Calculated properties

Formula  Symmetry  Functional  Remark  Bulk modulus [GPa]
HfTi$_{2}$S$_{2}$Se$_{4}$  P3m1  rev-vdW-DF2  -  36
intermetallic Nb$_{16}$AgAu  C2/m  PET-MAD-S 1.6 (machine-learned potential)  -  140
InGa3Al4As8  C2  PET-MAD-S 1.6 (machine-learned potential)  -  65
BeRuSi  I4mm  SevenNet-l3i5+D3(BJ) (machine-learned potential)  -  248
rubidium beryllium antimonide RbBeSb  P6$_{3}$/mmc  DFT-PBEsol  -  32
triclinic Ag$_{2}$Mo$_{2}$O$_{7}$  -  hybrid DFT (HSE06)  doubtful: the cell may not be fully relaxed  31
intermetallic VAu$_{3}$  P6$_{3}$/mmc  DFT-PBEsol  not the ground state  164
PbSi$_{4}$O$_{9}$  C2  hybrid DFT (HSE06)  -  145